| formula | symmetry | case | method | average volume per atom [Å3/atom] |
|---|---|---|---|---|
| ScNiAl6 | R-3m | - | r²SCAN | 18.2 |
| Fe2CoIr | Fm-3m | - | GGA-PBE | 12.8 |
| F6 Mg1 Nb1 | P-1, #2 | - | r²SCAN | 14.0 |
| Ti5SiSb2 | I4/mcm | - | GGA-PBE | 17.4 |
| Cs1 F3 Pd1 | P63/mmc, #194 | - | GGA-PBE | 21.0 |
| Bi2I3Cl3 | Fdd2 | - | LDA | 35.4 |
| Be4 Mo1 V1 | F-43m, #216 | - | r²SCAN | 10.0 |
| La12 Ni5 Sn2 | Imm2, #44 | - | r²SCAN | 29.3 |
| O11 Re2 Th2 | I4/mmm, #139 | - | r²SCAN | 15.8 |
| Li2Eu2Be3F12 | P213 | - | r²SCAN | 11.3 |
| Nb1 Tc2 Zr1 | Fm-3m, #225 | - | r²SCAN | 16.7 |
| FeNbI6 | C2 | - | r2SCAN+U+rVV10 | 36.1 |
| Al1 Ba1 F6 Rb1 | P3m1, #156 | - | HSE | 14.5 |
| F6 Fe1 In1 | R-3, #148 | - | r²SCAN | 13.6 |
| Bi3 F12 Sb1 | Pm, #6 | - | r²SCAN | 14.2 |
| Ga4 Mn1 Pt1 | P42/mmc, #131 | - | r²SCAN | 17.0 |
| In1 Ir1 Li1 Ta1 | F-43m, #216 | - | r²SCAN | 15.8 |
| Au4 K2 S3 | P-421m, #113 | - | r²SCAN | 25.4 |
| Al1 Ge1 Sc1 Ti2 | I4/mmm, #139 | - | GGA-PBE | 17.7 |
| Cl6 Cr1 Ni1 Rb2 | I4/mmm, #139 | - | r2SCAN+U+rVV10 | 23.8 |
| Ni8 V1 | I4/mmm, #139 | - | GGA-PBE | 11.0 |
| K1 Ru2 Sb2 | I4/mmm, #139 | - | r2SCAN+rVV10 | 24.1 |
| ScMoC2 | P63/mmc | no spin | r²SCAN | 11.6 |
| F8 Fe2 Mn3 O2 | P21, #4 | - | r2SCAN+U | 12.3 |